Simulation summary

rev-vdW-DF2 predicts that CF3C(O)CCOH* on Rh(100) has a shortest O-Rh distance (adsorbate O, surface Rh) of 2.14 Å, a shortest C-Rh distance (adsorbate C, surface Rh) of 1.99 Å, an O–C bond length in the adsorbate of 1.36 Å, a r_max(C–C), adsorbate-internal bonds of 1.53 Å and a C–F bond length in the adsorbate of 1.35 Å.